{"compound": "a-In–Ga–Zn–O with cation ratio In:Ga:Zn = 1:3:2", "system": "Zn atom (bonded to 4 O; 3.43 Å from the defect) at interstitial H (charge -1; as H on metal; nearest metals Zn at 1.8 Å, In at 2.0 Å, Zn at 2.6 Å, Ga at 2.8 Å and Ga at 2.9 Å)", "method": "DFT-r2SCAN", "remark": "not checked against measurements; a learned potential made the glass; usually not the lowest form at this charge; without the cell's charged background, about 0.2 eV higher per unit of positive charge; with the core hole its sign may differ", "Zn 1s BE shift (initial state only) vs. mean Zn BE of the defect-free film [eV]": -0.01, "Zn 1s binding energy shift without final-state effects, relative to the same atom in the absence of the defect [eV]": -0.17}